{"formula": "CaGa2", "sg": "P6_3/mmc", "case": "-1% biaxial strain in the (0001) plane", "xc": "r²SCAN", "minimum optical phonon frequency ω_min at the Γ point (imaginary modes negative) [cm⁻¹]": 104.2}